We ran MACE-MPA-0 (machine-learned potential) on ordered FeGe0.5Si0.5 [No. 187] (biaxial ε∥ = +1%, (0001) plane) and found that its atomic volume is 13.7 Å^3/atom.

We ran DFT-PBEsol on Co4TaZrSi4 [C2/m] and found that its atomic volume is 12.8 Å^3/atom.